Calculated properties

crystal; space group; functional; result
NbVMoRu; P4mm; r²SCAN; "partial DOS of Nb 4d states at E_F per eV and Nb atom 0.33; partial DOS of V 3d states at E_F per eV and V atom 0.50; partial DOS of Mo 4d states at E_F per eV and Mo atom 0.22; partial DOS of Ru 4d states at E_F per eV and Ru atom 0.31"
PtCu6Zn2; C2/m; r²SCAN; "partial DOS of Pt 5d states at E_F per eV and Pt atom 0.22; partial DOS of Cu 3d states at E_F per eV and Cu atom 0.090; partial DOS of Zn 3d states at E_F per eV and Zn atom 0.008"
Ti2NbC3; Pnma; r²SCAN; "partial DOS of Ti 3d states at E_F per eV and Ti atom 0.33; partial DOS of Nb 4d states at E_F per eV and Nb atom 0.37; partial DOS of C 2p states at E_F per eV and C atom 0.14"
Rb(O2)2; Cmce; r²SCAN; partial DOS of O 2p states at E_F per eV and O atom 0.48
La4Ni2Ga5; P2/m; r²SCAN; "partial DOS of La 5d states at E_F per eV and La atom 1.00; partial DOS of La 4f states at E_F per eV and La atom 0.10; partial DOS of Ni 3d states at E_F per eV and Ni atom 0.62; partial DOS of Ga 4s states at E_F per eV and Ga atom 0.029; partial DOS of Ga 4p states at E_F per eV and Ga atom 0.59"
Mg3Pd2In2; R-3m; r²SCAN; "partial DOS of Pd 4d states at E_F per eV and Pd atom 0.12; partial DOS of In 5s states at E_F per eV and In atom 0.071; partial DOS of In 5p states at E_F per eV and In atom 0.51"
CaMgAu; P-62m; r²SCAN; "partial DOS of Ca 3d states at E_F per eV and Ca atom 0.53; partial DOS of Au 5d states at E_F per eV and Au atom 0.041"
La3Pd3Te4; I-43d; r²SCAN+rVV10; "partial DOS of La 5d states at E_F per eV and La atom 1.12; partial DOS of La 4f states at E_F per eV and La atom 0.35; partial DOS of Pd 4d states at E_F per eV and Pd atom 0.24; partial DOS of Te 5s states at E_F per eV and Te atom 0.052; partial DOS of Te 5p states at E_F per eV and Te atom 0.25"
LaMg9Pd3; C2/m; r²SCAN; "partial DOS of La 5d states at E_F per eV and La atom 1.84; partial DOS of La 4f states at E_F per eV and La atom 0.092; partial DOS of Pd 4d states at E_F per eV and Pd atom 0.14"
Sr3PdGe3; C2/m; r²SCAN; "partial DOS of Sr 4d states at E_F per eV and Sr atom 0.27; partial DOS of Pd 4d states at E_F per eV and Pd atom 0.28; partial DOS of Ge 4s states at E_F per eV and Ge atom 0.017; partial DOS of Ge 4p states at E_F per eV and Ge atom 0.43"
Ca2Cu2Zn; Immm; r²SCAN; "partial DOS of Ca 3d states at E_F per eV and Ca atom 0.60; partial DOS of Cu 3d states at E_F per eV and Cu atom 0.094; partial DOS of Zn 3d states at E_F per eV and Zn atom 0.006"
MgAl8; I4/mmm; r²SCAN; partial DOS of Al 3p states at E_F per eV and Al atom 0.24
MgPt7In2P2; I4/mmm; r²SCAN; "partial DOS of Pt 5d states at E_F per eV and Pt atom 0.24; partial DOS of In 5s states at E_F per eV and In atom 0.12; partial DOS of In 5p states at E_F per eV and In atom 0.42; partial DOS of P 3p states at E_F per eV and P atom 0.32"
Fe13O14; R-3; r²SCAN+U; "partial DOS of Fe 3d states at E_F per eV and Fe atom 0.85; partial DOS of O 2p states at E_F per eV and O atom 0.083"
C15 ErPt2; -; r²SCAN; "partial DOS of Er 5d states at E_F per eV and Er atom 0.54; partial DOS of Pt 5d states at E_F per eV and Pt atom 0.27"
CsRb2Ag2Cl7; I4/mmm; r²SCAN+rVV10; "partial DOS of Ag 4d states at E_F per eV and Ag atom 0.38; partial DOS of Cl 3p states at E_F per eV and Cl atom 0.20"